Simulation summary

| Compound | Symmetry | Functional | Density of states within about 0.4 eV of the Fermi energy [states/eV per atom] |
|---|---|---|---|
| trigonal TiMo3Se7Te | P3m1, trigonal | HSE06+D3(BJ) | 0.111 |